When SnSi3 [R3m] is calculated with DFT-PBE, the average volume per atom is 24.0 Å³/atom.

When a (010)-oriented CdIn surface [Cmmm] (d_slab = 11.8 Å) is calculated with DFT-PBE (remark: doubtful), the DOS at EF is 0.491 states/eV per atom.